| compound | space group | case | method | remark | work function [eV] | measured |
|---|---|---|---|---|---|---|
| Al2 Mg1 Se4 | - | substitutional Ge on the Al site in a sheet, sublattice concentration 1/8 | HISS | doubtful | 4.71 | - |
| Co(0001) | P6/mmm, no. 191 | 3.2 Å thick layer | HSE06 hybrid DFT | doubtful: the cells may be in different spin or electronic states, so their differences needn't come from the stated change | 4.25 | Co (P63/mmc): work function 5.2 eV (single crystal, (0001) face, angle-resolved photoemission) |
| Cu2 Pt1 Rh1(112̄0) | R3m, no. 160 | 6.6 Å thick layer | GGA-PBEsol | - | 4.78 | - |
| Ge2 Pt1 Rh1(010) | Pmn2₁, no. 31 | 11.1 Å thick layer | r²SCAN+SOC | - | 4.81 | - |
| ScFe4As2 | P42/mnm | (100) surface, 10.4 Å film | HSE06 hybrid DFT | doubtful | 4.71 | - |
| Ni1 Pd1 Sn2(101̄0) | P3̄m1, no. 164 | 6.9 Å thick layer | GGA-PBEsol | - | 4.26 | - |
| Si1 Ti1(010) | Cmmm, no. 65 | 8.3 Å thick layer | DFT-LDA | - | 3.85 | - |
| Al1 Mg1 Ni2(110) | P4/mmm, no. 123 | 4.1 Å thick layer | r2SCAN meta-GGA | - | 4.15 | - |
| Al1 Co1 Cu2(112̄0) | R3m, no. 160 | 3.9 Å thick layer | HSE06 hybrid DFT | - | 4.42 | - |
| Ag1 Pd1 Sc1(001) | Cmcm, no. 63 | 10.7 Å thick layer | r2SCAN meta-GGA | - | 3.92 | - |
| Ag2 Cu3(101) | I4/mmm, no. 139 | 8.2 Å thick layer | r²SCAN+SOC | - | 4.30 | - |
| Ag1 Mn1 Se2(112̄0) | R3m, no. 160 | 3.7 Å thick layer | GGA-PBEsol | not the ground state | 4.72 | - |
| Ag4 Ba1 Sb2(001) | P4₂/mnm, no. 136 | 11.2 Å thick layer | vdW-DF2 | - | 3.84 | - |
| Ga6 Ni5(001) | Immm, no. 71 | 5.9 Å thick layer | GAM | - | 4.47 | - |
| Au4 Mg3 Y2(101̄0) | P3̄m1, no. 164 | 4.1 Å thick layer | HSE06 hybrid DFT | - | 3.09 | - |
| SrAg2GaSi | I4mm | (100) surface, 4.4 Å film | GGA-PBEsol | - | 3.57 | - |
| Cu1 In3 La1(100) | I4mm, no. 107 | 9.0 Å thick layer | GAM | - | 3.78 | - |
| La1 Pd1 Si1(112̄0) | P6₃/mmc, no. 194 | 8.4 Å thick layer | HSE06 hybrid DFT | - | 3.80 | - |
| Ba1 Ir8 P4(110) | I4/m, no. 87 | 14.6 Å thick layer | HSEsol | - | 5.30 | - |
| Co3 Ni2 Pt4 | - | film with its surfaces parallel to the (100) planes, film thickness ~8 Å, plane indexed on the ordered lattice, Pd replacing the outermost Pt atoms | r2SCAN meta-GGA | - | 4.33 | - |
| Ir1 Nb3 Pt2(110) | P4/mmm, no. 123 | 7.9 Å thick layer | HSE06 hybrid DFT | - | 4.47 | - |
| Al3 Co2(101) | I4/mmm, no. 139 | 8.6 Å thick layer | r2SCAN meta-GGA | doubtful | 4.19 | - |
| HfTaNb | I4mm | (100) surface, 5.0 Å film | GGA-PBEsol | - | 3.65 | - |
| Cr1 Fe1 Sb4(110) | P2/m, no. 10 | 5.5 Å thick layer | PBEsol+SOC | - | 4.20 | - |
| Al4 Ca1 Pt1(110) | Cmcm, no. 63 | 12.1 Å thick layer | HISS | doubtful: the cells may differ in a second way, such as a distortion that only some of them made, so their differences needn't come from the stated change | 3.66 | - |
| Ni3 Si1(100) | I4/mmm, no. 139 | 3.5 Å thick layer | HSE06 hybrid DFT | - | 4.65 | - |
| Ga1 La2 Ni2(100) | C2/c, no. 15 | 13.6 Å thick layer | HSE06 hybrid DFT | - | 2.30 | - |
| YCuSi | P63/mmc | (11-20) surface, 8.2 Å film | GGA-PBEsol | - | 3.80 | - |
| Ti2VSi2 | P4/mbm | (100) surface, 9.6 Å film | GGA-PBEsol | - | 4.09 | - |
| Ga1 Ni3 Pt4(100) | I4/mmm, no. 139 | 5.8 Å thick layer | HSE06 hybrid DFT | doubtful: the cells may be in different spin or electronic states, so their differences needn't come from the stated change | 4.77 | - |
| As1 Pt3 Y1(100) | I4mm, no. 107 | 6.0 Å thick layer | r2SCAN meta-GGA | - | 4.39 | - |
| Ni4 Rh3 | - | film with its surfaces parallel to the (001) planes, around 12 Å thick, {100} surface in the parent cubic setting, substitutional Ru on the outermost Rh sites | r2SCAN meta-GGA | doubtful | 5.09 | - |